Computed values

Calculations on tetragonal Au2In3Sc2Zn (P-4m2) with SevenNet-l3i5 (machine-learned potential) yield a bulk modulus K of 77 GPa.
With PBEsol, we obtain for TaIrCu2 (I4/mmm) a theoretical electronic band gap of 0.0 eV.